{"compound": "thermal AB-cycle ALD of Mo3Si (A = Mo(CO)6, B = SiH2I2) on Si-terminated Mo3Si(110)", "system": "doses: 10 Pa for 2 s then 100 Pa for 10 s, with 5 s purges", "method": "a mean-field microkinetic model on RPBE//rev-vdW-DF2 (worse than guessing on published processes)", "remark": "this model missed its lab check; growth from the precursor alone may be false; the model has no sink for the precursor's carbon, so any that stays limits growth; no growth of Mo3Si; that may be false, as this functional puts deposition too far uphill", "net growth per cycle (GPC) of Mo at 100 °C [atoms/nm²]": 0.00, "net growth per cycle (GPC) of Si at 100 °C [atoms/nm²]": 0.00, "net growth per cycle (GPC) of Mo at 200 °C [atoms/nm²]": 0.00, "net growth per cycle (GPC) of Si at 200 °C [atoms/nm²]": 0.00, "net growth per cycle (GPC) of Mo at 300 °C [atoms/nm²]": 0.00, "net growth per cycle (GPC) of Si at 300 °C [atoms/nm²]": 0.00}